Computed values

Within r2SCAN meta-GGA, an O atom (bonded to 1 In and 3 Zn; 2.77 Å from the defect) at interstitial H (charge +1; as a hydroxyl; nearest metals In at 2.6 Å, In at 2.6 Å, In at 2.7 Å, Zn at 2.8 Å and Zn at 2.9 Å) in amorphous In-Zn oxide (In:Zn = 2:1) (remark: such values missed their lab check; a learned potential made the glass) is found to have a quadrupole coupling C_Q of ¹⁷O of 2.28 MHz and a field-gradient asymmetry η of 0.43.
An O atom (bonded to 3 In and 1 Zn; 2.80 Å from the defect) at an O vacancy (charge 0; the missing O was bonded to 2 In and 1 Zn; nearest metals Zn at 1.7 Å, In at 2.1 Å, In at 2.5 Å, Zn at 2.7 Å and In at 3.0 Å) in amorphous In-Zn-O with In:Zn = 5:1 was studied in HSE06 on r2SCAN geometries (remark: such values missed their lab check; a learned potential made the glass; it may ionize in a larger cell; the sign means little, as η is near 1), where its quadrupole coupling C_Q of ¹⁷O equals 1.71 MHz.
An O atom (bonded to 1 In and 2 Ga; 3.53 Å from the defect) at an O vacancy (charge +2; the missing O was bonded to 1 In and 2 Ga; nearest metals Ga at 1.9 Å, In at 2.2 Å, Ga at 2.3 Å, Ga at 3.2 Å and Ga at 3.3 Å) in amorphous In-Ga oxide (In:Ga = 1:5) was studied in HSE06 on r2SCAN geometries (remark: such values missed their lab check; a learned potential made the glass), where its quadrupole coupling C_Q of ¹⁷O equals 5.95 MHz.
Within HSE06 on r2SCAN geometries, an O atom (bonded to 3 In and 1 Zn; 3.67 Å from the defect) at an O vacancy with one H 4.2 Å away (charge -1; as H on metal; the missing O was bonded to 1 In and 2 Ga; the metals nearest to the vacant site are Zn at 1.7 Å, In at 1.8 Å, In at 2.3 Å, In at 2.4 Å and Ga at 3.5 Å) in amorphous multicomponent oxide with In, Ga and Zn cations in a mole ratio of 4:1:1 (remark: such values missed their lab check; a learned potential made the glass; metals trap two of the electrons, and in HSE06 such forms are almost never as stable as charge +1) is found to have a quadrupole coupling C_Q of ¹⁷O of 2.23 MHz.
An O atom (neighbours Zn at 1.89 Å (which has 4 O), Zn at 2.01 Å (4 O), Zn at 2.02 Å (4 O), In at 2.31 Å (5 O); 3.3 Å from the defect) at an O vacancy (charge +2; the missing O was bonded to 2 In and 2 Zn; nearest metals In at 2.1 Å, Zn at 2.4 Å, In at 2.5 Å, Zn at 2.7 Å and Zn at 2.9 Å) in amorphous multicomponent oxide with In, Ga and Zn cations in a mole ratio of 5:1:3 was studied in LAK on r2SCAN geometries (remark: such values missed their lab check; a learned potential made the glass; includes a lasting rearrangement of the glass), where its quadrupole coupling C_Q of ¹⁷O equals 3.97 MHz and its field-gradient asymmetry η equals 0.70.
Within LAK on r2SCAN geometries, an O atom (bonded to 2 Ga and 1 Zn; 2.82 Å from the defect) at an O vacancy holding two H (charge +2; as one H on metal and a hydroxyl; the missing O was bonded to 2 Ga and 1 Zn; nearest metals Ga at 1.6 Å, Zn at 2.7 Å, Ga at 2.8 Å, Ga at 2.8 Å and Ga at 3.1 Å) in amorphous multicomponent oxide with In, Ga and Zn cations in a mole ratio of 1:2:1 (remark: such values missed their lab check; a learned potential made the glass) is found to have a quadrupole coupling C_Q of ¹⁷O of 5.54 MHz.
Within r2SCAN with semicore states, an O atom (bonded to 1 In and 3 Zn at 1.95 to 2.17 Å) in amorphous In-Zn-O with In:Zn = 1:2 (defect-free, quenched sample 7) (remark: such values missed their lab check; a learned potential made the glass) is found to have a quadrupole coupling C_Q of ¹⁷O of -1.96 MHz.
Within r2SCAN meta-GGA, an O atom (bonded to 2 In and 1 Ga; 2.92 Å from the defect) at an O vacancy holding two H (charge 0; as two H on metals; the missing O was bonded to 3 Ga; nearest metals Ga at 1.9 Å, Ga at 2.3 Å, Ga at 2.7 Å, Ga at 3.0 Å and Ga at 3.3 Å) in amorphous In-Ga-O with In:Ga = 1:2 (remark: such values missed their lab check; a learned potential made the glass; includes a lasting rearrangement of the glass) is found to have a quadrupole coupling C_Q of ¹⁷O of 4.79 MHz and a field-gradient asymmetry η of 0.56.